Simulation summary

[r2SCAN] Si: the Si(001) surface with 2 P and 4 H added, structure 0c4691: energy from the start = -4.47 eV